Task: estimate the r²SCAN+rVV10 result for SnPbGeBr6 (P312).
Answer: density 4.932 g cm⁻³, mean NN distance 2.872 angstrom, unit-cell parameter a 7.321 angstrom, unit-cell edge length c 6.368 angstrom, average bond length from Pb to its 6 closest atoms 3.032 angstrom and average bond length from Sn to its 6 closest atoms 2.992 angstrom